- Co2Ni3Ru (No. 123): LDA magnetic moment 0.86 μ_B/atom
- Ca6CoNiMn2O12 (R32): PBEsol+U (remark: not the ground state) magnetic moment 0.50 μ_B/atom
- FeCo4Al5 (No. 123), (110) face, 8.0 Å film: LDA magnetic moment 0.18 μ_B/atom
- KLiRhF6 (No. 149), (11-20) face, 7.8 Å film: HSE06 magnetic moment 0.11 μ_B/atom
- TiMnRuSn (No. 216): LDA magnetic moment 0.22 μ_B/atom
- Cs4IrS3O (No. 1): PBEsol (remark: not the ground state) magnetic moment 0.32 μ_B/atom
- DyTlSe2 (No. 166): PBEsol magnetic moment 1.23 μ_B/atom
- RhMn3Te8 (No. 166), isolated sheet, 2 layers: LDA magnetic moment 0.67 μ_B/atom
- YMnSiN (No. 129), (100) face, 7.2 Å film: HSE06 magnetic moment 0.64 μ_B/atom
- Cr2Se2ClI (No. 25), isolated sheet, 1 layer: r2SCAN+rVV10 magnetic moment 1.00 μ_B/atom
- PuSb2 (plutonium diantimonide) (No. 64): r²SCAN magnetic moment 1.64 μ_B/atom
- CoBr2 (cobalt dibromide) (No. 164), isolated sheet, 1 layer: mTASK magnetic moment 1.00 μ_B/atom
- Zr2MnRh (No. 123), (110) face, 6.8 Å film: HISS magnetic moment 0.51 μ_B/atom
- Pt2NiCu5 (No. 160): optB88-vdW magnetic moment 0.07 μ_B/atom
- TaNbWVS8 (No. 25): HSE06+D3(BJ) (remark: doubtful) magnetic moment 0.21 μ_B/atom
- FeCu2Al4 (R-3m), (0001) surface, 6.6 Å film: MS-B86bl magnetic moment 0.12 μ_B/atom